Crystal & Symmetry & Case & Method & Remark & Result \\
\hline
Mg-atom interstitial in amorphous SiCN:H film material with hydrogen concentration of 21 at.% & - & defect charge 0, energetically preferred site of each cell, arithmetic mean over cells & HSE06 on r2SCAN geometries & not checked against measurements; the glass is a bond-switching model; the guest binds to a flaw of the glass in some cells; the glass settled further in some cells & solution energy referenced to the isolated Mg atom -2.61 eV \\
monoclinic ZrO2 & P21/c & Tc on Zr's site, charge +1, spin 1, about C1 symmetry, nucleus: O with 1 Tc at 1.97 Å and 2 Zr at 2.13 to 2.17 Å, 1.97 Å from the atom with the most spin & PBEsol on HSE06 geometries & - & isotropic part of the ¹⁷O hyperfine tensor -0.04 MHz; ¹⁷O dipolar hyperfine coupling T (A∥ = a$_{iso}$ + 2T) -6.34 MHz; ¹⁷O quadrupole coupling constant -4.39 MHz; local spin population from Voronoi analysis 0.131 electrons \\